First-principles data

We ran r2SCAN with HSE06 band edges on a substitutional N impurity at the S site (NS) in lisiguangite (BiCuPtS3) (Wyckoff 4a (0.24, 0.13, 0.91), at the chemical potential limit that most favors the defect) and found that its defect formation enthalpy with the Fermi energy at midgap is 2.98 eV.